DFT results

Calculations on the reaction Si-O + HF → Si-F + H-O of one molecule with one Si-O bond in non-crystalline La2Si2O7 (for cleavage of an individual 1.61 Å Si–O bond chosen for a low-lying transition state, target Si bearing 4 O, departing O shared by 1 Si and 2 La at 121° and 125° to that bond) with rev-vdW-DF2 on r²SCAN+rVV10 geometries (remark: not checked against measurements; a learned potential made the glass; other bonds change too; the search is unsure in glasses with a metal) yield an energy of the molecule beside the bond before it reacts (relative to the free gas and the empty glass) of -0.47 eV.
Calculations on the recoil ejection of SiHO from the surface of Si0.5Ge0.5(100)-(2×1) with one H per dimer atom plus 1.6 additional O per nm² (SiHO (bridging ligands included) given a 10.34 eV kick normal to and out of the surface, 2 Si-Ge and 1 O-Si bonds to the surface, Si lying 1.36 Å below the top atom, 1.22 nm² lateral cell, 0 K, one MD run) with r²SCAN molecular dynamics yield a force pulling the SiHO back (at 93.61 fs) of 0.61 eV/Å and a force pulling the SiHO back (at 115.81 fs) of 0.35 eV/Å.
Calculations on a nearest-neighbor La(Hf)–H(i) pair in ordered Hf0.5Zr0.5O2 [#7] (polar orthorhombic phase, Hf and Zr in alternate (001) planes, charge -2, C1 symmetry, local vibrational mode: the 2nd highest of 3) with HSE06 at r²SCAN's lattice yield a harmonic wavenumber of 1162 cm-1.
Calculations on a nearest-neighbor Hf(Ga)–O(i) pair in monoclinic Ga2O3 (charge -1, on the Ga site with 6 O at 1.94 to 2.07 Å, atom: O with 2 Ga at 1.91 to 1.92 Å, 1 Hf at 2.04 Å and 4 O at 2.28 to 2.47 Å, part of the defect) with r2SCAN meta-GGA yield a Bader charge of O (ground state) of -1.27 e.
Calculations on dissociation of adsorbed CH3OH into adsorbed CH3 and OH on Ru(10-15) with 1.8 ethylbenzene (PhEt) molecules per nm² already adsorbed (1.69 nm² cell, PhEt: ethylbenzene) with optB88-vdW//rev-vdW-DF2 (remark: the same calculation in rev-vdW-DF2 missed its lab check on clean surfaces' barriers; only an estimate, as no saddle converged) yield an activation barrier from the adsorbed reactant of 1.48 eV, a reverse activation barrier from the separately adsorbed products of 2.72 eV and an energy of the transition state relative to the gas-phase reactant of 0.77 eV.
Calculations on a nearest-neighbor S(O)–v(O) pair in monoclinic HfO2 (on O bonded to 3 Hf at 2.08 Å on average and O bonded to 3 Hf at 2.08 Å on average, magnetization 1 μB per cell at charge +3 and 0 μB per cell at charge +2, not the lowest-energy form at charge +2) with r2SCAN meta-GGA (remark: it has rearranged away from the named sites; one charge is never the lowest (negative U)) yield a mass-weighted displacement ΔQ between the charge states (+3/+2) of 2.67 amu^½ Å and a largest displacement of an atom between the charge states (+3/+2) of 0.22 Å.
Calculations on the reaction C2H4* → CH2CH* + H* on Al/Cu-terminated θ-CuAl2(101) with RPBE//rev-vdW-DF2 yield an activation barrier from the adsorbed reactant of 1.31 eV and an energy of the transition state relative to the gas-phase reactant of 1.40 eV.
With harmonic transition-state theory on optB88-vdW//rev-vdW-DF2, we obtain for BH3* → BH2* + H* on Rh(111) with 2.5 Me-amd per nm² (1.57 nm² cell, Me-amd: N,N'-dimethylacetamidinate) (remark: the same calculation in rev-vdW-DF2 missed its lab check on clean surfaces' barriers) a log10 of the forward rate constant in s⁻¹ (200 °C) of 12.5, a log10 of the forward rate constant in s⁻¹ (300 °C) of 12.7, a log10 of the forward rate constant in s⁻¹ (400 °C) of 12.9 and a log10 of the backward rate constant in s⁻¹ (300 °C, per site at unit coverages) of 10.8.
With transition-state theory on RPBE with r²SCAN+rVV10's prefactor, we obtain for a single Pb adatom on the Cu(110) surface (remark: the same calculation in r2SCAN+rVV10 missed its lab check on barriers) a rate per path of hopping in the second easiest direction (25 °C) of 0.0013 s⁻¹, a rate per path of hopping in the second easiest direction (100 °C) of 1.4 s⁻¹, a rate per path of hopping in the second easiest direction (250 °C) of 3900 s⁻¹ and a rate per path of hopping in the second easiest direction (400 °C) of 320000 s⁻¹.
Calculations on a 5-atom Mn cluster on Ti(0001) (lowest form found, unreacted with the surface) with RPBE (remark: the same calculation in r2SCAN+rVV10 missed its lab check; a larger cell may hold a lower, longer shape; the slab's magnetism may be an artefact) yield a binding energy per atom against isolated adatoms (positive if bound) of 0.16 eV and a binding energy per atom against free atoms (positive if bound) of 2.95 eV.
Calculations on substitutional Rh replacing one Si atom at a depth of 0.6 Å beneath the Si-terminated hexagonal MoSi2(10-11) surface with rev-vdW-DF2 yield a height of Rh above the clean surface's top atoms of -0.36 Å, a displacement of Rh from the lattice site of 0.25 Å, a distance from Rh to the nearest Si of 2.39 Å, a distance from Rh to the nearest Mo of 2.77 Å, a Bader charge of Rh of -0.57 e and a largest displacement of a host atom of 0.18 Å.
Calculations on a single Ge adatom on the Pd(100) surface with DFT (PBEsol) (remark: not checked against measurements) yield an adsorption energy from the free atom (negative if bound) of -6.420 eV.